With optB88-vdW, we obtain for Mo₄SSe₇ (P3m1) (+0.8% biaxial strain in the (0001) plane) (remark: doubtful) a mean electron effective mass of 0.73 electron masses.